Computed values

- intermetallic WAl<sub>12</sub> (space group Im-3, cubic): r2SCAN meta-GGA bulk modulus B<sub>0</sub> 96 GPa